{"compound": "an isolated pair of neutral S and Zn atoms", "system": "lowest electronic state found, relative to the separate atoms", "method": "scalar-relativistic PBE0", "remark": "not checked against measurements", "potential energy of interaction with the atoms 0.2 Å apart [eV]": 9087.9, "potential energy of interaction with the atoms 0.25 Å apart [eV]": 5674.2, "potential energy of interaction with the atoms 0.3 Å apart [eV]": 3679.3, "potential energy of interaction with the atoms 0.35 Å apart [eV]": 2468.0, "potential energy of interaction with the atoms 0.4 Å apart [eV]": 1722.3, "potential energy of interaction with the atoms 0.45 Å apart [eV]": 1248.7}
{"compound": "m-HfO2", "system": "Ta_Hf defect, μ_tot(q = 0) = 1 μB, μ_tot(q = -1) = 2 μB", "method": "HISS", "generalised configuration coordinate offset ΔQ between the 0 and -1 charge states [amu^½ Å]": 1.50, "max. atomic displacement, 0/-1 [Å]": 0.11}